First-principles data

crystal, space group, case, method, remark, result
SiS, Pnma, -, vdW-DF-cx, -, net magnetic moment 0.00 μB per atom
Pb2TeSe, R-3m, -, r2SCAN+rVV10, -, formation energy -0.57 eV per atom
ZnCd2Se3, Imm2, -, TASK, -, calculated excess of the least direct gap over the band gap in TASK 0.00 eV
AuRb2I4, Pbam, -, DFT (r2SCAN), -, bulk modulus 9 GPa
Ga4CdAs4S(11-23), R3m, -, DFT (r2SCAN), may be polar, surface energy 0.81 J/m²
Ga2SiTe, I-42d, "temperature: 300, grain: 20", "Boltzmann equation in PET-MAD, on a structure that the potential relaxed and DFT didn't", -, "mean lattice thermal conductivity at 300 K by the Boltzmann equation in a learned potential 13.52 W/(m K); lattice thermal conductivity in its best direction at 300 K by the Boltzmann equation in a learned potential 13.97 W/(m K); lattice thermal conductivity in its worst direction at 300 K by the Boltzmann equation in a learned potential 12.63 W/(m K); ratio of the best direction's lattice thermal conductivity to the worst's at 300 K by the Boltzmann equation in a learned potential 1.11; mean lattice thermal conductivity with one isotope of each element at 300 K by the Boltzmann equation in a learned potential 13.94 W/(m K); mean width of the phonons, as a share of their frequency, at 300 K by the Boltzmann equation in a learned potential 0.52 %"
Sc5SiTe4, I4/m, -, r2SCAN+rVV10, the magnetic order is undecided, largest atomic moment 0.10 μB; magnetisation 0.03 T; size of the spin polarisation at Fermi level 7 %; lead of parallel spins over the best other order 3 meV per magnetic atom
zinc-blende AlAs, F-43m, (311) surface, DFT-PBEsol, may be polar, surface energy 1.03 J/m²